Computed values

* RuO₄ on clean Ir(111), molecular adsorbate, areal density 0.98 nm⁻²: r2SCAN+rVV10 (remark: at best metastable, as a reacted form is lower in r2SCAN+rVV10) shortest Ru(adsorbate)-Ir(surface) bond length 2.56 angstrom, shortest O(adsorbate)-Ir(surface) bond length 1.89 angstrom, largest change in Ru-O bond length on adsorption 0.241 angstrom